DFT results

## intermetallic HfCo2Ga [Pm-3m]
LDA results
density of states within about 0.4 eV of the Fermi level: 0.801 states/eV per atom
largest spin moment on one atom: 0.000 μB

## intermetallic MnPt9Au2 [P4/mmm], -0.75% (100) biaxial strain
r²SCAN results
remark: doubtful: the run may have ended in a false, metastable or unconverged electronic or spin state
density of states within about 0.4 eV of the Fermi level: 0.982 states/eV per atom
spin polarisation near the Fermi level: -0.63 %
largest spin moment on one atom: 0.615 μB

## CdMnSi [P4/nmm]
r²SCAN+rVV10 results
density of states within about 0.4 eV of the Fermi level: 0.474 states/eV per atom
largest spin moment on one atom: 2.500 μB

## tungsten molybdenum vanadium selenide WMo2VSe8 [P3m1]
LDA results
remark: doubtful: the smearing may have much effect on the result
density of states within about 0.4 eV of the Fermi level: 0.234 states/eV per atom
spin polarisation near the Fermi level: -3.59 %
largest spin moment on one atom: 0.515 μB

## La2NiSn [Pnma]
HSE06 results
density of states within about 0.4 eV of the Fermi level: 0.517 states/eV per atom

## manganese gold selenide MnAuSe4 [P2/m], UUD spin structure
TM results
density of states within about 0.4 eV of the Fermi level: 0.412 states/eV per atom
spin polarisation near the Fermi level: -12.15 %
largest spin moment on one atom: 2.341 μB
energy relative to the parallel start: 62.36 meV per Mn atom

## intermetallic YSn3 [P4/mmm], with the lattice vectors of NpSn3
r²SCAN results
density of states within about 0.4 eV of the Fermi level: 0.467 states/eV per atom
highest zone-centre vibration of the computed cell: 151.2 cm⁻¹

## B2NAs [P3m1]
r²SCAN results
density of states within about 0.4 eV of the Fermi level: 0.188 states/eV per atom

## mercury beryllium telluride Hg5Be2Te7 [R-3m]
PBEsol results
remark: doubtful
density of states within about 0.4 eV of the Fermi level: 0.472 states/eV per atom

## intermetallic HfMn2Al5 [I4/mmm]
SOGGA11 results
density of states within about 0.4 eV of the Fermi level: 0.450 states/eV per atom
largest spin moment on one atom: 2.078 μB

## TaW3Co8 [P-4m2]
HSE06 results
density of states within about 0.4 eV of the Fermi level: 0.487 states/eV per atom
spin polarisation near the Fermi level: 3.08 %
largest spin moment on one atom: 2.106 μB

## intermetallic Mo2Ru7Co3 [Pm], strained +6.75% in shear between [100] and [010]
r²SCAN results
density of states within about 0.4 eV of the Fermi level: 0.899 states/eV per atom
spin polarisation near the Fermi level: -9.17 %
largest spin moment on one atom: 1.641 μB
energy relative to the unstrained cell: 26.81 meV/atom
shear stress: 9.462 GPa

## lead tantalum hafnium oxide Pb3TaHf2O9 [P-3m1]
MVS results
density of states within about 0.4 eV of the Fermi level: 0.305 states/eV per atom

## Si2BiO3 [Cmcm]
MVS results
density of states within about 0.4 eV of the Fermi level: 0.231 states/eV per atom

## La6P2SbAs3 [Cm]
r²SCAN+D3(BJ)-ATM results
density of states within about 0.4 eV of the Fermi level: 0.118 states/eV per atom

## intermetallic Ti3NbMn4 [Fmmm]
PBEsol results
density of states within about 0.4 eV of the Fermi level: 1.030 states/eV per atom